Computed values

Sc3ZrO (Cm, #8) by r²SCAN → mean nearest-neighbour distance of Zr 2.708 Å